Calculated properties

compound  space group  system  functional  remark  surface energy per unit area [J/m^2]
Co3IrNb2(10-10) surface  P6_3/mmc  8.2 Å thick layer  HSE12s  doubtful: it includes the strain energy of another functional's geometry  2.70
CdRb2SbH(010) surface  P2_1/m  9.4 Å thick layer  HSE06  -  0.27
Co2NiAl3  P3m1  (11-20) surface, 8.1 Å film  EAM (force field)  -  2.31
Ta2NbWC3  R3m  (11-20) surface, 7.7 Å film  r²SCAN+SOC  doubtful: it includes the strain energy of another functional's geometry  3.30
GaHg2CsTe4(001) surface  I222  18.9 Å thick layer  r2SCAN  -  0.12
Bi3La(100) surface  I4/mmm  4.7 Å thick layer  LDA  doubtful: it includes the strain energy of another functional's geometry  0.72
Zr2AgIn  P4/mmm  (110) surface, 8.8 Å film  HISS  doubtful: it includes the strain energy of another functional's geometry  1.57
Ga2RuSc6(10-10) surface  P-62m  13.2 Å thick layer  PBEsol  -  1.38
AlCu5Ni6(001) surface  Immm  16.0 Å thick layer  EAM (force field)  -  1.70
SnIr2SrSb(100) surface  P4/nmm  4.4 Å thick layer  r2SCAN  -  0.87
NiMoTiHf(110) surface  F-43m  8.8 Å thick layer  mBEEF  doubtful: it includes the strain energy of another functional's geometry  2.21
AlGa2Co3(110) surface  P4/mmm  4.0 Å thick layer  r2SCAN  -  1.71
Ni3Pt(11-20) surface  R-3m  7.8 Å thick layer  BEEF-vdW  doubtful: it includes the strain energy of another functional's geometry  1.95
W3Ta4Ti4(110) surface  C2/m  4.5 Å thick layer  PBEsol  -  2.68
Pd2Co3Fe(10-10) surface  P-3m1  9.1 Å thick layer  r2SCAN  -  1.85
PdRh2(100) surface  I4/mmm  6.7 Å thick layer  HSE06  doubtful: it includes the strain energy of another functional's geometry  2.20